When PbCu2S3 (No. 9) is calculated with PBEsol, the volume is 20.6 Å³ per atom.